First-principles data

formula, space group, lab value, functional, remark, energy of formation [eV per atom]
GeV2C2Sn, P3m1, -, DFT-PBEsol, doubtful: it includes the strain energy of another functional's geometry, 0.49
InGa₂N₃, "C222₁, #20", -, DFT (r2SCAN), -, -0.43
CdSiN₂, "R3m, #160", -, MACE-MPA-0 (machine-learned potential), -, -0.17
rock-salt yttrium(III) nitride, "Fm3̄m, #225", formation enthalpy = -301 kJ/mol (298 K), DFT-PBEsol, -, -1.89
Mg₂HgZnO₄, "P4mm, #99", -, PBE+D3, doubtful: it includes the strain energy of another functional's geometry, -1.66
Ti2N2S, Cmc21, -, DFT-PBE, doubtful: it includes the strain energy of another functional's geometry, -1.22
Li₃In₂Bi₂, "C2/m, #12", -, vdW-DF, -, -0.22
CoNi₃Ge₂Si₂, "Pm, #6", -, PET-OMat-S (machine-learned potential), -, -0.38